Simulation summary

perovskite BaTiO3 with 6 La for Ba and 6 Al for Ti in 8 formula units, one quasi-random cell, stress-free, space group Ama2, pseudocubic axes a ≤ b ≤ c; PBEsol (remark: not checked against measurements); lattice constant a: 3.822 Å; lattice constant b: 3.835 Å; lattice constant c: 3.835 Å; volume per formula unit: 56.22 Å³; mean bond angle at the anions that join octahedra: 170.5 degrees; largest deviation of a cell angle from 90°: 0.1 degrees
layered hexagonal (held flat) AlN with O on 6.25% of anion sites and compensating vacancies on 2.08% of cation sites, clamped to the wurtzite phase's (0001) plane at -2% biaxial strain, Al47N45O3 cell; PBEsol (remark: not checked against measurements); lattice constant a: 3.052 Å; lattice constant c: 4.502 Å